Computed values

Compound; Functional; Remark; ΔE of reaction with adsorbates at infinite separation [eV]
surface reaction HCOOH* + F* ⟶ HCOO* + HF* on the Mo(110) slab; RPBE//rev-vdW-DF2; not checked against measurements; 0.40
decomposition of surface-bound cyclo[C(C(C)(CH3))CHCHC(CH2)CHCH] to adsorbed cyclo[C(C(C)(CH3))CHCHC(CH)CHCH] and adsorbed H over Ru(10-11); optB88-vdW//rev-vdW-DF2; not checked against measurements; 0.02